RPBE on rescaled r2SCAN geometries predicts that fluorine in an interstitial position (Fᵢ) in moly disilicide (I4/mmm) (1 bar F₂ atmosphere, in the absence of compound formation) (remark: not checked against measurements) has a log10 of the solubility in F atoms per host atom (100 °C) of -42.0, a log10 of the solubility in F atoms per host atom (400 °C) of -25.1 and a log10 of the solubility in F atoms per host atom (800 °C) of -17.2.